Simulation summary

1. amorphous InGaO_x (In/Ga = 1/1), O atom (bonded to 2 In and 2 Ga; 3.58 Å from the defect) at an O vacancy (charge 0; the missing O was bonded to 3 In and 1 Ga; nearest metals Ga at 1.5 Å, In at 2.0 Å, In at 2.4 Å, In at 2.5 Å and Ga at 3.5 Å): r²SCAN (remark: not checked against measurements; a learned potential made the glass; with the core hole its sign may differ) initial-state O 1s binding-energy shift (relative to its element's mean in the defect-free film) 0.02 eV, initial-state O 1s binding-energy shift (relative to the same atom without the defect) 0.02 eV
2. amorphous In-Ga-Zn-O (In:Ga:Zn = 3:1:1), O atom (bonded to 3 In and 1 Ga; 2.68 Å from the defect) at an O vacancy (charge +2; the missing O was bonded to 2 In and 1 Ga; nearest metals Ga at 1.7 Å, In at 2.1 Å, In at 2.3 Å, In at 3.2 Å and Ga at 3.3 Å): r²SCAN (remark: not checked against measurements; a learned potential made the glass; without the cell's charged background, about 0.2 eV higher per unit of positive charge; with the core hole its sign may differ) initial-state O 1s binding-energy shift (relative to its element's mean in the defect-free film) 0.59 eV, initial-state O 1s binding-energy shift (relative to the same atom without the defect) 0.33 eV
3. amorphous In-Ga oxide (In:Ga = 3:1), O atom (bonded to 3 In and 1 Ga; 2.46 Å from the defect) at an O vacancy (charge 0; the missing O was bonded to 2 In and 2 Ga; nearest metals Ga at 1.5 Å, Ga at 1.7 Å, In at 2.5 Å, In at 2.7 Å and In at 3.6 Å): r²SCAN (remark: not checked against measurements; a learned potential made the glass; with the core hole its sign may differ) initial-state O 1s binding-energy shift (relative to its element's mean in the defect-free film) 0.32 eV, initial-state O 1s binding-energy shift (relative to the same atom without the defect) -0.02 eV
4. amorphous In-Ga-Zn-O (In:Ga:Zn = 1:4:1), O atom (bonded to 2 Ga and 1 Zn; 3.44 Å from the defect) at an O vacancy (charge +2; the missing O was bonded to 3 Ga; nearest metals Ga at 1.6 Å, Ga at 2.3 Å, Ga at 3.0 Å, Ga at 3.2 Å and Ga at 3.3 Å): r²SCAN (remark: not checked against measurements; a learned potential made the glass; includes a lasting rearrangement of the glass; without the cell's charged background, about 0.2 eV higher per unit of positive charge; with the core hole its sign may differ) initial-state O 1s binding-energy shift (relative to its element's mean in the defect-free film) 0.42 eV, initial-state O 1s binding-energy shift (relative to the same atom without the defect) -0.01 eV
5. amorphous In-Ga-Zn-O (In:Ga:Zn = 4:1:1), O atom (bonded to 3 In and 1 Zn; 2.89 Å from the defect) at an O vacancy holding two H (charge 0; as two H on metals; the missing O was bonded to 3 In; nearest metals In at 2.1 Å, In at 2.2 Å, In at 2.2 Å, In at 3.0 Å and In at 3.4 Å): r²SCAN (remark: not checked against measurements; a learned potential made the glass; with the core hole its sign may differ) initial-state O 1s binding-energy shift (relative to its element's mean in the defect-free film) 0.28 eV, initial-state O 1s binding-energy shift (relative to the same atom without the defect) -0.01 eV
6. amorphous InZnO_x (In/Zn = 1/5), O atom (bonded to 1 In and 3 Zn; 3.67 Å from the defect) at interstitial H (charge +1; as a hydroxyl; nearest metals Zn at 2.2 Å, Zn at 2.3 Å, Zn at 2.5 Å, Zn at 2.8 Å and Zn at 2.9 Å): r²SCAN (remark: not checked against measurements; a learned potential made the glass; without the cell's charged background, about 0.2 eV higher per unit of positive charge; with the core hole its sign may differ) initial-state O 1s binding-energy shift (relative to its element's mean in the defect-free film) 0.50 eV, initial-state O 1s binding-energy shift (relative to the same atom without the defect) 0.03 eV
7. amorphous-phase Ga<sub>2</sub>O<sub>3</sub>, O atom (bonded to 3 Ga; to 4 Ga without the defect; 2.88 Å from the defect) at interstitial H (charge -1; as H on metal; nearest metals Ga at 1.5 Å, Ga at 2.5 Å, Ga at 2.8 Å, Ga at 3.2 Å and Ga at 3.4 Å): r²SCAN (remark: not checked against measurements; a learned potential made the glass; usually not the lowest form at this charge; without the cell's charged background, about 0.2 eV higher per unit of positive charge; with the core hole its sign may differ) initial-state O 1s binding-energy shift (relative to its element's mean in the defect-free film) -0.42 eV, initial-state O 1s binding-energy shift (relative to the same atom without the defect) -0.61 eV
8. amorphous In-Ga-Zn-O (In:Ga:Zn = 2:1:2), O atom (bonded to 2 In, 1 Ga and 1 Zn; 2.88 Å from the defect) at an O vacancy holding one H (charge -1; as H on metal; the missing O was bonded to 2 In and 2 Zn; nearest metals In at 2.0 Å, Zn at 2.0 Å, In at 2.1 Å, Zn at 2.3 Å and Ga at 3.4 Å): r²SCAN (remark: not checked against measurements; a learned potential made the glass; it may ionize in a larger cell; metals trap two of the electrons, and in HSE06 such forms are almost never as stable as charge +1; without the cell's charged background, about 0.2 eV higher per unit of positive charge; with the core hole its sign may differ) initial-state O 1s binding-energy shift (relative to its element's mean in the defect-free film) -0.06 eV, initial-state O 1s binding-energy shift (relative to the same atom without the defect) -0.12 eV
9. amorphous In-Ga-Zn-O (In:Ga:Zn = 1:2:1), O atom (bonded to 1 In, 1 Ga and 2 Zn; 2.78 Å from the defect) at an O vacancy with one H 2.4 Å away (charge -1; as H on metal; the missing O was bonded to 3 Ga; the metals nearest to the vacant site are Ga at 1.4 Å, Zn at 2.0 Å, Ga at 2.3 Å, Zn at 3.0 Å and Ga at 3.2 Å): r²SCAN (remark: not checked against measurements; a learned potential made the glass; metals trap two of the electrons, and in HSE06 such forms are almost never as stable as charge +1; without the cell's charged background, about 0.2 eV higher per unit of positive charge; with the core hole its sign may differ) initial-state O 1s binding-energy shift (relative to its element's mean in the defect-free film) 0.29 eV, initial-state O 1s binding-energy shift (relative to the same atom without the defect) 0.17 eV
10. amorphous InZnO_x (In/Zn = 5/1), O atom (bonded to 4 In; 3.95 Å from the defect) at an O vacancy (charge +2; the missing O was bonded to 4 In; nearest metals In at 2.4 Å, In at 2.4 Å, In at 2.6 Å, In at 2.7 Å and In at 3.6 Å): r²SCAN (remark: not checked against measurements; a learned potential made the glass; without the cell's charged background, about 0.2 eV higher per unit of positive charge; with the core hole its sign may differ) initial-state O 1s binding-energy shift (relative to its element's mean in the defect-free film) -0.01 eV, initial-state O 1s binding-energy shift (relative to the same atom without the defect) -0.08 eV
11. amorphous InGaO_x (In/Ga = 2/1), O atom (bonded to 2 In and 1 Ga; 3.75 Å from the defect) at an O vacancy holding two H (charge 0; as two H on metals; the missing O was bonded to 2 In and 1 Ga; nearest metals Ga at 1.9 Å, In at 2.0 Å, In at 2.1 Å, In at 3.4 Å and In at 3.8 Å): r²SCAN (remark: not checked against measurements; a learned potential made the glass; the structure isn't a minimum in HSE06; includes a lasting rearrangement of the glass; with the core hole its sign may differ) initial-state O 1s binding-energy shift (relative to its element's mean in the defect-free film) -0.09 eV, initial-state O 1s binding-energy shift (relative to the same atom without the defect) -0.03 eV
12. amorphous GaZnO_x (Ga/Zn = 1/2), O atom (bonded to 1 Ga and 3 Zn; to 1 Ga and 2 Zn without the defect; 2.49 Å from the defect) at interstitial H (charge -1; as H on metal; nearest metals Zn at 1.7 Å, Ga at 1.7 Å, Ga at 2.7 Å, Zn at 2.8 Å and Zn at 3.1 Å): r²SCAN (remark: not checked against measurements; a learned potential made the glass; usually not the lowest form at this charge; without the cell's charged background, about 0.2 eV higher per unit of positive charge; with the core hole its sign may differ) initial-state O 1s binding-energy shift (relative to its element's mean in the defect-free film) -0.21 eV, initial-state O 1s binding-energy shift (relative to the same atom without the defect) 0.01 eV
13. amorphous In-Ga-Zn-O (In:Ga:Zn = 2:1:3), O atom (bonded to 3 In and 1 Zn; 2.72 Å from the defect) at an O vacancy (charge +2; the missing O was bonded to 2 In and 2 Zn; nearest metals In at 2.3 Å, In at 2.6 Å, Zn at 2.7 Å, Zn at 3.0 Å and Zn at 3.1 Å): r²SCAN (remark: not checked against measurements; a learned potential made the glass; without the cell's charged background, about 0.2 eV higher per unit of positive charge; with the core hole its sign may differ) initial-state O 1s binding-energy shift (relative to its element's mean in the defect-free film) -0.11 eV, initial-state O 1s binding-energy shift (relative to the same atom without the defect) 0.05 eV
14. amorphous InZnO_x (In/Zn = 1/1), O atom (bonded to 3 In and 2 Zn; to 3 In and 1 Zn without the defect; 3.66 Å from the defect) at interstitial H (charge +1; as a hydroxyl; nearest metals Zn at 2.5 Å, Zn at 2.5 Å, Zn at 2.5 Å, In at 2.7 Å and In at 2.8 Å): r²SCAN (remark: not checked against measurements; a learned potential made the glass; includes a lasting rearrangement of the glass; without the cell's charged background, about 0.2 eV higher per unit of positive charge; with the core hole its sign may differ) initial-state O 1s binding-energy shift (relative to its element's mean in the defect-free film) 0.28 eV, initial-state O 1s binding-energy shift (relative to the same atom without the defect) 0.42 eV
15. amorphous InGaZnO4 (cooled at 270 K/ps), O atom (bonded to 1 In and 2 Ga; 2.61 Å from the defect) at interstitial H (charge +1; as a hydroxyl; nearest metals Ga at 2.4 Å, Zn at 2.5 Å, Ga at 3.2 Å, Ga at 3.3 Å and In at 3.4 Å): r²SCAN (remark: not checked against measurements; a learned potential made the glass; without the cell's charged background, about 0.2 eV higher per unit of positive charge; with the core hole its sign may differ) initial-state O 1s binding-energy shift (relative to its element's mean in the defect-free film) 0.11 eV, initial-state O 1s binding-energy shift (relative to the same atom without the defect) -0.30 eV
16. amorphous GaZnO_x (Ga/Zn = 1/5), O atom (neighbours Zn at 1.89 Å (which has 4 O), Ga at 1.90 Å (5 O), Zn at 1.94 Å (4 O); 3.5 Å from the defect) at an O vacancy (charge 0; the missing O was bonded to 1 Ga and 3 Zn; nearest metals Zn at 1.6 Å, Ga at 1.6 Å, Zn at 2.4 Å, Zn at 2.4 Å and Ga at 3.2 Å): r²SCAN (remark: not checked against measurements; a learned potential made the glass; with the core hole its sign may differ) initial-state O 1s binding-energy shift (relative to its element's mean in the defect-free film) -0.51 eV, initial-state O 1s binding-energy shift (relative to the same atom without the defect) -0.43 eV
17. amorphous GaZnO_x (Ga/Zn = 2/1), O atom (bonded to 3 Ga; to 4 Ga without the defect; 1.96 Å from the defect) at interstitial H (charge -1; as a hydroxyl; nearest metals Zn at 2.2 Å, Zn at 2.5 Å, Ga at 2.5 Å, Ga at 2.7 Å and Ga at 2.7 Å): r²SCAN (remark: not checked against measurements; a learned potential made the glass; the structure isn't a minimum in HSE06; metals trap two of the electrons; includes a lasting rearrangement of the glass; without the cell's charged background, about 0.2 eV higher per unit of positive charge; with the core hole its sign may differ) initial-state O 1s binding-energy shift (relative to its element's mean in the defect-free film) -0.63 eV, initial-state O 1s binding-energy shift (relative to the same atom without the defect) -0.28 eV
18. amorphous InZnO_x (In/Zn = 1/2), O atom (bonded to 3 In and 1 Zn; 3.46 Å from the defect) at an O vacancy (charge +2; the missing O was bonded to 2 In and 2 Zn; nearest metals Zn at 2.3 Å, Zn at 2.3 Å, In at 2.7 Å, In at 3.0 Å and Zn at 3.0 Å): r²SCAN (remark: not checked against measurements; a learned potential made the glass; without the cell's charged background, about 0.2 eV higher per unit of positive charge; with the core hole its sign may differ) initial-state O 1s binding-energy shift (relative to its element's mean in the defect-free film) 0.11 eV, initial-state O 1s binding-energy shift (relative to the same atom without the defect) 0.27 eV
19. amorphous In-Ga-Zn oxide (In:Ga:Zn = 2:1:1), O atom (bonded to 4 In; 2.87 Å from the defect) at an O vacancy holding two H (charge 0; as two H on metals; the missing O was bonded to 1 In, 2 Ga and 1 Zn; nearest metals Ga at 1.7 Å, Zn at 1.8 Å, In at 2.2 Å, Ga at 3.1 Å and In at 3.7 Å): r²SCAN (remark: not checked against measurements; a learned potential made the glass; with the core hole its sign may differ) initial-state O 1s binding-energy shift (relative to its element's mean in the defect-free film) -0.03 eV, initial-state O 1s binding-energy shift (relative to the same atom without the defect) 0.12 eV
20. amorphous InGaO_x (In/Ga = 1/5), O atom (bonded to 3 Ga; 2.73 Å from the defect) at an O vacancy with one H 4.1 Å away (charge +1; as H on metal; the missing O was bonded to 3 Ga; the metals nearest to the vacant site are Ga at 2.2 Å, Ga at 2.6 Å, Ga at 2.9 Å, Ga at 3.1 Å and Ga at 3.1 Å): r²SCAN (remark: not checked against measurements; a learned potential made the glass; without the cell's charged background, about 0.2 eV higher per unit of positive charge; with the core hole its sign may differ) initial-state O 1s binding-energy shift (relative to its element's mean in the defect-free film) 0.69 eV, initial-state O 1s binding-energy shift (relative to the same atom without the defect) 0.10 eV
21. amorphous GaZnO_x (Ga/Zn = 5/1), O atom (bonded to 3 Ga; 3.84 Å from the defect) at an O vacancy holding two H (charge +2; as one H on metal and a hydroxyl; the missing O was bonded to 3 Ga; nearest metals Ga at 1.9 Å, Ga at 2.0 Å, Ga at 2.1 Å, Zn at 3.0 Å and Ga at 3.1 Å): r²SCAN (remark: not checked against measurements; a learned potential made the glass; without the cell's charged background, about 0.2 eV higher per unit of positive charge; with the core hole its sign may differ) initial-state O 1s binding-energy shift (relative to its element's mean in the defect-free film) -0.09 eV, initial-state O 1s binding-energy shift (relative to the same atom without the defect) 0.27 eV
22. amorphous In-Ga-Zn oxide (In:Ga:Zn = 5:1:6), O atom (bonded to 2 In and 3 Zn; to 2 In and 4 Zn without the defect; 2.41 Å from the defect) at an O vacancy (charge +2; the missing O was bonded to 2 In and 2 Zn; nearest metals Zn at 2.1 Å, In at 2.2 Å, In at 2.3 Å, Zn at 2.4 Å and Zn at 3.2 Å): r²SCAN (remark: not checked against measurements; a learned potential made the glass; without the cell's charged background, about 0.2 eV higher per unit of positive charge; with the core hole its sign may differ) initial-state O 1s binding-energy shift (relative to its element's mean in the defect-free film) 0.17 eV, initial-state O 1s binding-energy shift (relative to the same atom without the defect) 0.30 eV
23. amorphous InZnO_x (In/Zn = 2/1), O atom (bonded to 2 In and 1 Zn; 2.91 Å from the defect) at an O vacancy holding one H (charge +1; as H on metal; the missing O was bonded to 3 In; nearest metals In at 2.1 Å, In at 2.2 Å, In at 2.5 Å, Zn at 3.1 Å and Zn at 3.1 Å): r²SCAN (remark: not checked against measurements; a learned potential made the glass; without the cell's charged background, about 0.2 eV higher per unit of positive charge; with the core hole its sign may differ) initial-state O 1s binding-energy shift (relative to its element's mean in the defect-free film) -0.02 eV, initial-state O 1s binding-energy shift (relative to the same atom without the defect) 0.07 eV
24. amorphous-phase In<sub>2</sub>O<sub>3</sub>, O atom (bonded to 3 In; 3.39 Å from the defect) at interstitial H (charge -1; as H on metal; nearest metals In at 1.7 Å, In at 2.2 Å, In at 2.6 Å, In at 2.8 Å and In at 2.9 Å): r²SCAN (remark: not checked against measurements; a learned potential made the glass; usually not the lowest form at this charge; without the cell's charged background, about 0.2 eV higher per unit of positive charge; with the core hole its sign may differ) initial-state O 1s binding-energy shift (relative to its element's mean in the defect-free film) 0.11 eV, initial-state O 1s binding-energy shift (relative to the same atom without the defect) 0.14 eV